{"compound": "amorphous InGaZnO4 with a low mass density of 5.53 g cm⁻³", "system": "Zn atom (bonded to 4 O; 3.14 Å from the defect) at an O vacancy holding one H (charge -1; as H on metal; the missing O was bonded to 2 In and 1 Ga; nearest metals In at 1.9 Å, Ga at 1.9 Å, In at 2.1 Å, Zn at 3.9 Å and Zn at 3.9 Å)", "method": "DFT-r2SCAN", "remark": "such values missed their lab check; a learned potential made the glass; metals trap two of the electrons, and in HSE06 such forms are almost never as stable as charge +1; the sign means little, as η is near 1", "⁶⁷Zn NQCC (C_Q) [MHz]": 22.2, "electric field gradient asymmetry parameter": 0.92}